Simulation summary

* Ga3Ba2Si (P-6m2): PET-OMAD-S (machine-learned potential) GH 27.59 GPa, E_Hill 67.70 GPa, elastic modulus C11 82.35 GPa, elastic modulus C12 26.25 GPa, elastic modulus C13 23.04 GPa, elastic modulus C33 65.21 GPa
* RbSnInBr6 (P312): HISS GH 3.29 GPa, E_Hill 9.01 GPa, elastic modulus C11 21.61 GPa, elastic modulus C12 16.65 GPa, elastic modulus C13 7.89 GPa, elastic modulus C33 9.98 GPa
* CdZn4S5 (R3m): Stillinger-Weber (force field) GH 29.32 GPa, E_Hill 78.33 GPa, elastic modulus C11 121.7 GPa, elastic modulus C12 56.47 GPa, elastic modulus C13 58.33 GPa, elastic modulus C33 126.7 GPa
* Mo3Ti3Si4 (Amm2): PET-OMAD-S (machine-learned potential) GH 108.9 GPa, E_Hill 272.6 GPa, ν_VRH 0.252, longitudinal sound speed in the polycrystalline material 7.212 km s⁻¹, transverse sound velocity vt of the polycrystalline aggregate 4.155 km s⁻¹, Debye temperature from elastic constants 565.7 K
* ZnHgCd2Te4 (P3m1): LDA GH 16.30 GPa, E_Hill 43.83 GPa, elastic modulus C11 68.50 GPa, elastic modulus C12 37.47 GPa, elastic modulus C13 31.34 GPa
* AuGeTe4 (C2/m): MACE-MPA-0 (machine-learned potential) GH 14.21 GPa, E_Hill 36.31 GPa, ν_VRH 0.278, longitudinal sound speed in the polycrystalline material 2.456 km s⁻¹, transverse sound velocity vt of the polycrystalline aggregate 1.363 km s⁻¹, Debye temperature from elastic constants 148.5 K
* Nb2InLuO8 (Cm): MACE-MPA-0 (machine-learned potential) GH 42.52 GPa, E_Hill 115.3 GPa, ν_VRH 0.356, longitudinal sound speed in the polycrystalline material 5.849 km s⁻¹, transverse sound velocity vt of the polycrystalline aggregate 2.768 km s⁻¹, Debye temperature from elastic constants 375.5 K
* Al2GaB2P5 (R3m): PET-OMat-S (machine-learned potential) GH 59.03 GPa, E_Hill 147.8 GPa, elastic modulus C11 172.7 GPa, elastic modulus C12 51.65 GPa, elastic modulus C13 54.20 GPa, elastic modulus C33 236.2 GPa
* In4As2NP (Cm): PET-MAD-S 1.6 (machine-learned potential) GH 30.51 GPa, E_Hill 79.83 GPa, maximum zone-centre phonon frequency ω_max of the modelled cell 453.8 cm^-1, enthalpy of mixing ΔH_mix from the Cm end members In4N3P and In4As3P 87.29 meV atom⁻¹, ν_VRH 0.308, Vickers hardness (empirical model) 4.608 GPa
* Mg2Hf3 (R-3m): MACE-MPA-0 (machine-learned potential) GH 32.05 GPa, E_Hill 84.77 GPa, elastic modulus C11 136.3 GPa, elastic modulus C12 53.74 GPa, elastic modulus C13 37.40 GPa, elastic modulus C33 189.6 GPa
* NiCuAl2 (R3m): PET-OMat-S (machine-learned potential) GH 44.73 GPa, E_Hill 119.2 GPa, elastic modulus C11 163.2 GPa, elastic modulus C12 96.07 GPa, elastic modulus C13 77.17 GPa, elastic modulus C33 250.0 GPa
* SnSc6SiO2 (Fm-3m): MACE-MPA-0 (machine-learned potential) GH 48.24 GPa, E_Hill 124.1 GPa, maximum zone-centre phonon frequency ω_max of the modelled cell 389.9 cm^-1, enthalpy of mixing ΔH_mix from the Pm-3m end members Sc3SnO and Sc3SiO 8.461 meV atom⁻¹, ν_VRH 0.286, longitudinal sound speed in the polycrystalline material 6.129 km s⁻¹
* CdBaO2 (P3_121): PBEsol GH 17.46 GPa, E_Hill 48.66 GPa, elastic modulus C11 105.7 GPa, elastic modulus C12 74.97 GPa, elastic modulus C13 57.47 GPa
* Ti3AlB4 (Pmmm): PET-OMAD-S (machine-learned potential) GH 165.8 GPa, E_Hill 382.9 GPa, ν_VRH 0.155, longitudinal sound speed in the polycrystalline material 9.600 km s⁻¹, transverse sound velocity vt of the polycrystalline aggregate 6.136 km s⁻¹, Debye temperature from elastic constants 929.3 K
* CuZnLa2 (Amm2): PET-OMat-S (machine-learned potential) GH 10.01 GPa, E_Hill 27.84 GPa, ν_VRH 0.391, longitudinal sound speed in the polycrystalline material 2.933 km s⁻¹, transverse sound velocity vt of the polycrystalline aggregate 1.240 km s⁻¹, Debye temperature from elastic constants 141.0 K
* Pt2CaSiGe (I4mm): SevenNet-l3i5 (machine-learned potential) GH 13.10 GPa, E_Hill 37.58 GPa, elastic modulus C11 129.4 GPa, elastic modulus C12 57.31 GPa, elastic modulus C13 89.29 GPa, elastic modulus C33 147.4 GPa
* ZnSbSe2S (P-1): MACE-MPA-0+D3(BJ) (machine-learned potential) GH 11.91 GPa, E_Hill 31.37 GPa, ν_VRH 0.318
* RuNbAs (F-43m): PBEsol GH 71.30 GPa, E_Hill 191.3 GPa, elastic modulus C11 277.6 GPa, elastic modulus C12 162.6 GPa, elastic modulus C44 82.38 GPa
* Ag2Si (R-3m): MACE-MPA-0 (machine-learned potential) GH 16.98 GPa, E_Hill 47.64 GPa, elastic modulus C11 115.5 GPa, elastic modulus C12 76.73 GPa, elastic modulus C13 57.99 GPa, elastic modulus C33 120.0 GPa
* NiRhLa2B2N2 (P-4m2): SevenNet-0 (machine-learned potential) GH 41.37 GPa, E_Hill 114.5 GPa, elastic modulus C11 206.7 GPa, elastic modulus C12 146.8 GPa, elastic modulus C13 133.6 GPa, elastic modulus C33 233.0 GPa
* AuNaH2 (R-3m): PET-MAD-S 1.6 (machine-learned potential) GH 7.00 GPa, E_Hill 19.23 GPa, elastic modulus C11 29.13 GPa, elastic modulus C12 18.55 GPa, elastic modulus C13 20.19 GPa, elastic modulus C33 66.74 GPa
* AgLi4NI2 (Immm): PBEsol GH 14.08 GPa, E_Hill 36.40 GPa, ν_VRH 0.293, longitudinal sound speed in the polycrystalline material 3.431 km s⁻¹, transverse sound velocity vt of the polycrystalline aggregate 1.857 km s⁻¹
* SnN2 (Pa-3): PBEsol GH 144.9 GPa, E_Hill 348.4 GPa, elastic modulus C11 383.1 GPa, elastic modulus C12 101.2 GPa, elastic modulus C44 147.5 GPa
* Ga3CuAs2Te2 (P-4m2): LDA GH 32.55 GPa, E_Hill 83.59 GPa, elastic modulus C11 109.5 GPa, elastic modulus C12 34.91 GPa, elastic modulus C13 48.97 GPa, elastic modulus C33 95.82 GPa
* Rh4Nb4SbAs3 (P-43m): MACE-MPA-0 (machine-learned potential) GH 30.10 GPa, E_Hill 85.16 GPa, elastic modulus C11 203.2 GPa, elastic modulus C12 147.2 GPa, elastic modulus C44 31.58 GPa, ν_VRH 0.414
* TaLa2KS4O2 (P-1): MACE-MPA-0 (machine-learned potential) GH 23.77 GPa, E_Hill 61.52 GPa, ν_VRH 0.294, longitudinal sound speed in the polycrystalline material 4.160 km s⁻¹, transverse sound velocity vt of the polycrystalline aggregate 2.247 km s⁻¹, Debye temperature from elastic constants 261.8 K
* InAl2GaAsBi3 (Pm): PBEsol GH 19.20 GPa, E_Hill 50.46 GPa, ν_VRH 0.314, longitudinal sound speed in the polycrystalline material 3.341 km s⁻¹, transverse sound velocity vt of the polycrystalline aggregate 1.741 km s⁻¹, Debye temperature from elastic constants 185.0 K
* magnesium sulfide (P6_3mc), initial symmetry P63mc: PBEsol GH 18.11 GPa, E_Hill 49.25 GPa, energy per atom referenced to the P42/mnm structure -22.64 meV atom⁻¹, ν_VRH 0.359, longitudinal sound speed in the polycrystalline material 6.306 km s⁻¹
* K4TeSe (P4/mmm): vdW-DF-cx GH 7.46 GPa, E_Hill 19.46 GPa, elastic modulus C11 26.03 GPa, elastic modulus C12 12.81 GPa, elastic modulus C13 10.77 GPa
* Al2MgCa (Fm-3m): SevenNet-l3i5 (machine-learned potential) GH 18.98 GPa, E_Hill 49.97 GPa, elastic modulus C11 55.43 GPa, elastic modulus C12 40.35 GPa, elastic modulus C44 34.57 GPa, ν_VRH 0.316
* InAlZr2 (Pmmm): PET-OMAD-S (machine-learned potential) GH 52.59 GPa, E_Hill 134.4 GPa, ν_VRH 0.278, longitudinal sound speed in the polycrystalline material 5.036 km s⁻¹, transverse sound velocity vt of the polycrystalline aggregate 2.794 km s⁻¹, Debye temperature from elastic constants 341.4 K
* Zn3BeS2Se2 (Cmm2): PET-OMat-S (machine-learned potential) GH 34.95 GPa, E_Hill 89.17 GPa, ν_VRH 0.276, longitudinal sound speed in the polycrystalline material 5.077 km s⁻¹, transverse sound velocity vt of the polycrystalline aggregate 2.825 km s⁻¹, Debye temperature from elastic constants 343.6 K